Calculated properties

compound  case  functional  remark  restoring force on F at 5.58 fs [eV/Å]  restoring force on F at 11.89 fs [eV/Å]  restoring force on F at 18.01 fs [eV/Å]  restoring force on F at 26.65 fs [eV/Å]  restoring force on F at 36.89 fs [eV/Å]
F/Al(100) at a coverage of 25.1 atoms/nm²  recoil ejection of F from the surface, outward normal impulse on an outermost fluorine atom bound to the surface via 2 aluminum neighbors, recoil energy 9.64 eV, one trajectory in a 1.27 nm² simulation cell at 0 K  r2SCAN molecular dynamics  the fragment may still share charge with the slab where its flight was stopped  4.13  3.91  3.04  2.00  0.11